Simulation summary

[harmonic transition-state theory on RPBE//rev-vdW-DF2] reaction Zr(N(CH3)2)3(Cp)* + H* → Zr(N(CH3)2)2(Cp)* + HN(CH3)2* on Si-terminated ZrSi2(021) (axes c < a < b) (remark: the saddle is only one stage's, and another may be higher; DFT didn't follow the whole path): log10 k_fwd (s⁻¹ per site, unit coverages) at 200 °C = -7.0, log10 k_fwd (s⁻¹ per site, unit coverages) at 300 °C = -3.8, log10 k_fwd (s⁻¹ per site, unit coverages) at 400 °C = -1.5, log10 of the site-normalized backward rate constant in s⁻¹ at unit coverages, 300 °C = -2.3
[RPBE//r2SCAN+rVV10] clean CoO(100), reaction Co* + Hhfac(g) → Co(hfac)* + H* (on O) at a top Co atom (originally bonded to 5 O), surface area of 1.42 nm² per cell (remark: not checked against measurements): reaction energy of ligand uptake = 0.44 eV
[one-shot HSE06 on r2SCAN+rVV10 orbitals and geometries] a free-standing (001) film of 6 cation layers cut from polar orthorhombic (Pca21) ZrO2, polar axis c, with 2 H2O taken up on each face and 1 × (H⁺ taken off on the positive face and H⁺ added on the negative face) per 27 Å² cell (remark: not checked against measurements; rough, as the bare film leaves this phase): reaction energy per cell of the bare film taking up H2O (negative when exothermic) = -4.589 eV
[RPBE//rev-vdW-DF2] decomposition of surface-bound CH4 to surface-bound CH3 and H on Si-terminated NbSi2(10-12) bearing a CH3 precoverage of 7.8 per nm², in-plane cell area 1.53 nm² (remark: the surface itself rearranges; may include a further rebuilding of the surface): activation energy from the adsorbed reactant = 1.58 eV, ETS relative to the gas-phase reactant = 1.67 eV, coverage-induced shift of the transition-state energy from its clean-surface value, both relative to the gas phase = 0.23 eV
[ωB97M-V/SMD//B3LYP-D4] reaction in which HO2⁻ in water oxidizes the silicon–silicon bond of the Si model cluster Si(OH)3-SiH2F, multistep oxidation in 1 M etchant with 3 extra explicit solvent waters (remark: this method missed its lab check): gas-phase electronic contribution to ΔG‡ at 25 °C = 41.5 kJ mol⁻¹, continuum solvation contribution to the Gibbs energy of activation at 25 °C = 0.3 kJ mol⁻¹, zero-point vibrational energy (ZPVE) contribution to the Gibbs energy of activation at 25 °C = -6.7 kJ mol⁻¹, finite-temperature enthalpy correction to the Gibbs free energy barrier (without ZPVE) at 25 °C = 0.7 kJ mol⁻¹, entropic contribution (−TΔS‡) to the Gibbs free energy of activation at 25 °C = -2.2 kJ mol⁻¹
[r2SCAN ΔSCF on r2SCAN+rVV10 geometries] clean Cu2O(111), Cl atom (bonded to Si, and to Cu of the surface) of intact adsorbed SiMe3Cl, coverage 0.81 × 10¹⁴ cm⁻² (remark: its lab check passed, but had no case like this; another termination may be more stable; the surface is metastable, as it has a lower form; includes a rearrangement of the slab; at best metastable, as a reacted form is lower): EB(Cl 2p3/2) (adsorbate-free surface E_vac = 0, calibrated to one experimental line) = 205.58 eV
[RPBE//rev-vdW-DF2] Al(CH2CHCH2)I2(a) → Al(CH2CHCH2)I(a) + I(a) on the Al-terminated (100) face of NiAl (remark: this method puts whole depositions too far uphill): reaction energy with each species adsorbed separately = -0.22 eV
[r2SCAN+rVV10] fluorinated (111) surface of cubic bixbyite Y2O3, 3.1 F atoms/nm², reaction Y* + 3 F* + 3 HNMe2(g) → Y vacancy + Y(NMe2)3(g) + 3 HF(g) at a top Y atom (originally bonded to 3 O and 3 F), surface area of 1.94 nm² per cell (remark: this method missed its lab check on which materials etch): ΔE_rxn per atom removed (overall reaction) = 13.10 eV
[ωB97M-V/SMD//B3LYP-D4] second transition state in the aqueous oxidation of the Si-H bond of Si(SiH3)3-H (a cluster model of silicon) by HO2⁻, 1 further explicit water, etchant at 1 mol/L, multistep oxidation; at this point: H-O forms, Si-H breaks and O-O breaks (remark: probably too high, as this functional overestimates saddles with a long O-O bond): Wiberg bond index of the Si–H bond to the leaving group = 0.56, IAO charge on the central Si atom = 0.42 e, IAO charge on the leaving H = -0.10 e
[r²SCAN] low-density a-InGaZnO4 (ρ = 5.24 g/cm³), O atom (bonded to 1 In, 1 Ga and 1 Zn; to 1 In, 1 Ga and 2 Zn without the defect; 2.75 Å from the defect) at an O vacancy with one H 3.1 Å away (charge -1; as H on metal; the missing O was bonded to 1 In, 2 Ga and 1 Zn; the metals nearest to the vacant site are Zn at 1.6 Å, In at 2.0 Å, Ga at 2.3 Å, In at 3.2 Å and Ga at 3.4 Å) (remark: not checked against measurements; a learned potential made the glass; it may ionize in a larger cell; metals trap two of the electrons, and in HSE06 such forms are almost never as stable as charge +1; without the cell's charged background, about 0.2 eV higher per unit of positive charge; with the core hole its sign may differ): initial-state O 1s core-level binding energy shift relative to the O average in the defect-free film = -0.22 eV, initial-state oxygen 1s core-electron binding energy minus that of the same atom without the defect = -0.53 eV
[ωB97X-D3(BJ)] product complex of the gas-phase protolysis NbCp(CO)4 + N2H4 → Nb(NH2NH)(CO)4 + CpH, multiplicity = 1: d(Nb–C) for the bond broken by the reaction = 2.88 Å, Mayer bond order of the Nb–C bond broken in the reaction = 0.39, d(H–N) for the bond broken by the reaction = 2.93 Å, Mayer bond order of the H–N bond broken in the reaction = 0.00, Nb–N distance (bond formed in the reaction) = 2.15 Å, Mayer bond order of the Nb–N bond formed in the reaction = 1.21
[r2SCAN+rVV10] rearranged form of α-cristobalite SiO2(101) with NH2, after adsorbing 4.9 HF per nm², removal of one surface atom as SiF4(g), 1.63 nm² cell (remark: not checked against measurements; an upper bound; the surface is metastable, as it has a lower form): ΔE_removal at the most favorable site found, with any ligands drawn from the surface = 4.94 eV
[rev-vdW-DF2] CCHCHCHCO adsorbed on Rh(100): shortest C–Rh bond length between adsorbate and surface = 1.97 Å, shortest O–Rh bond length between adsorbate and surface = 2.22 Å, max. C-C bond length (adsorbate) = 1.47 Å, longest intra-adsorbate C-H bond length = 1.10 Å, d_C–O of the adsorbed species = 1.32 Å
[PBEsol ΔSCF on HSE06 geometries] Al2O3 on (0001) GaN, Al atom (bonded to 4 O at 1.74 to 1.80 Å; 2.5 Å from the defect's centre; 1.6 Å into the amorphous Al2O3 from the interface at the N face (000-1) of GaN) at an N vacancy (charge +3; 0.9 Å into the GaN from the interface at the N face (000-1) of GaN) in a stack (remark: atoms' shifts narrowly missed their lab check; one small model of the interface; the glass has partly ordered; the frozen core made Al's shifts 12% off in test molecules): Al 2p CLS vs. the same atom with the defect absent = 1.25 eV, Al 2p core-level shift in the initial-state approximation, with respect to the same atom in the absence of the defect = 1.03 eV, final-state (screening) contribution to the Al 2p binding energy shift relative to the same atom in the defect-free structure = 0.22 eV
[HSE] aluminum nitride (AlN), C at the N position neighboring Ga at the Al position, charge 0, spin 1/2, about C1 symmetry, nucleus: Al with 3 N at 1.88 to 1.91 Å and 1 C at 1.94 Å, 1.94 Å from the atom with the most spin: ²⁷Al CQ = 4.22 MHz, asymmetry of the EFG tensor = 0.78, site spin magnetisation (Voronoi-cell integration) = 0.011 electrons, atomic s spin population ρs (PAW sphere) = -0.002 electrons, PAW-sphere p spin population of the atom = 0.001 electrons, atomic d spin population ρd (PAW sphere) = 0.005 electrons
[rev-vdW-DF2] hydroxylated m-HfO2(-111) (2.3 terminal OH and 2.3 μ-OH per nm²), band of the bend of OH bonded to two Hf (the higher in wavenumber of 2 such; 2 modes per cell) at the reacting site after the step O-H* + MoOCl4 → O-MoOCl3* + HCl, in-plane cell area of 1.3 nm² (remark: not checked against measurements; other bonds also changed, which the equation doesn't show; the product may have lower forms): IR intensity per cell with the field normal to the surface = 5.6 km/mol
[HSE] β-Si3N4, Cd at the Si position (remark: the host's gap may be too narrow): acceptor ionization energy (0/-1) = 0.70 eV, E_CBM - E(0/-1) = 5.07 eV
[rev-vdW-DF2] Ni adatom on freestanding monolayer 2H-WS2 under 2% biaxial tensile strain (remark: not checked against measurements): neutral defect formation energy referenced to fcc Ni = 1.63 eV
[r²SCAN] Ti2CN [I41/amd], vacancy-assisted Ta migration, ordered alloy, substitutional on the Ti site, paired with a Ti vacancy: QTAIM (Bader) net atomic charge of Ta at the saddle point = 2.16 e, Ta magnetic moment at the saddle point = 0 μB, V_rel (saddle point) = 6.6 Å3, shortest Ta–N separation in the transition-state geometry = 1.92 Å, shortest Ta–C separation in the transition-state geometry = 2.22 Å
[r2SCAN + harmonic transition-state theory] oxygen vacancy near the interface of germanium (001) with GeO2, 2.1 Å into the amorphous GeO2 from interface 1, total charge +1, reaction: Ge-H-Ge → Ge-Ge + H on a nearby anion (remark: one path at one site in one model; the products have a lower arrangement; only H's modes are counted; no tunnelling; not checked against measurements): reverse H/D kinetic isotope effect at 125 °C = 4.8, reverse H/D kinetic isotope effect at 400 °C = 2.6
[LAK on r2SCAN geometries] BAs:Sn (F-43m, [Sn] = 1.1×10²¹ cm⁻³, 3.12% of the B sublattice), non-SOC calculation, ordered array of neutral impurities, host at its undoped r2SCAN lattice constants (remark: the same calculation in HSE06 missed its lab check): optical mass for the same number of electrons added to the frozen bands of the undoped host = 0.376 m_e, unscreened intraband plasma energy ħω_p of the dopant-free host with the Fermi level rigidly shifted to the same electron density = 2.04 eV
[RPBE//rev-vdW-DF2] Si3H8* → SiH3SiHSiH3* + H* on Si-terminated CoSi2(111) with 4.0 Cp nm⁻² preadsorbed, in-plane cell area 1.49 nm² (remark: the layer has a lower arrangement that the search missed; the barrier may be too high, as the path starts above the reactants' lowest state; the reactant is unbound in this method, so this means little): activation energy from the adsorbed reactant = 2.08 eV
[r²SCAN] nickel silicide (NiSi) [Pnma], Rh at the Ni position: q_Bader(Rh) = -1.19 e, local magnetic moment on Rh = 0 μB, relaxation volume ΔV_rel = 4.7 Å3, nearest Rh–Si separation = 2.32 Å, nearest Rh–Ni separation = 2.66 Å
[HSE] hexagonal La2O3 [P-3m1], Sr on La's site next to interstitial H, in its lowest form at each charge (remark: not checked against measurements): P_min (q = 0), lowest principal value of the elastic dipole tensor Pij (P > 0 for expansion) = 1.7 eV, median of the three elastic dipole tensor eigenvalues for the defect with charge 0 (positive when the crystal tends to expand) = 5.4 eV, elastic dipole tensor, max. principal value (q = 0, > 0 for expansion) = 9.5 eV